Computed values

crystal, space group, case, functional, remark, result
Mg2NF, #160, -, GGA-PBEsol, -, formation energy -1.52 eV per atom
Mn2SSe, #187, under 20 GPa pressure, GGA-PBE, -, magnetic moment 0.00 μB per atom
Cd2AgAl, #216, -, SCAN, doubtful, mean Fermi velocity 12.91 10⁵ m/s
Ca2PbHf3O9, #123, -, GGA-PBE, -, volume 14.0 Å³ per atom